DFT results

| crystal | case | functional | remark | interlayer separation Δz between cation planes 1 and 2 (plane 1 at the positive polar surface) [Å] | interlayer separation Δz between cation planes 2 and 3 (plane 1 at the positive polar surface) [Å] | interlayer separation Δz between cation planes 3 and 4 (plane 1 at the positive polar surface) [Å] | interlayer separation Δz between cation planes 4 and 5 (plane 1 at the positive polar surface) [Å] | interlayer separation Δz between cation planes 5 and 6 (plane 1 at the positive polar surface) [Å] | interlayer separation Δz between cation planes 6 and 7 (plane 1 at the positive polar surface) [Å] |
|---|---|---|---|---|---|---|---|---|---|
| vacuum-separated ZrO2 (011) slab containing 8 cation planes and constructed from the non-centrosymmetric orthorhombic structure (space group Pca2_1) | polar along c, 1 × (2 N in place of 3 O) on each face of the 38 Å² cell | r²SCAN+rVV10 | not checked against measurements; it may have no barrier to the lower form; only metastable | 1.395 | 1.915 | 1.902 | 1.697 | 1.867 | 1.737 |
| vacuum-separated HfO2 (011) slab containing 8 cation planes and constructed from the non-centrosymmetric orthorhombic structure (space group Pca2_1) | polar axis: c, surface substitution: one O by 2 F, substitutions per face: 2, cell area: 37 Å² | r²SCAN+rVV10 | not checked against measurements | 1.666 | 1.825 | 1.788 | 1.793 | 1.789 | 1.776 |